Calculated properties

rev-vdW-DF2 run on RuO(cymene) adsorbed on Ru(0001), cymene: p-cymene finished: shortest Ru(adsorbate)–Ru(surface) bond length = 2.62 angstrom, closest O(ads)–Ru(surf) contact = 2.03 angstrom, d_max(Ru-C) within the adsorbate = 2.25 angstrom, largest C-C bond length inside the adsorbate = 1.54 angstrom, d_Ru–O of the adsorbed species = 2.03 angstrom